Simulation summary

thermal ALD of IrSi on Si-terminated IrSi(011) (b < a < c) using Ir(Me-amd)(CO)$_2$ followed by SiH$_4$, doses: 10 Pa for 2 s then 100 Pa for 10 s, with 5 s purges, Me-amd: N,N'-dimethylacetamidinate / a mean-field microkinetic model on r2SCAN+rVV10//rev-vdW-DF2 (worse than guessing on published processes) (remark: this model missed its lab check; growth from the precursor alone may be false; the precursor already loosens a ligand as it lands; the model has no sink for the precursor's carbon, so any that stays limits growth; no growth of IrSi, with solid SiC favoured; that may be false, as this functional puts deposition too far uphill) / net Ir growth per cycle at 100 °C: 0.00 atoms/nm² / net Si growth per cycle at 100 °C: 0.00 atoms/nm²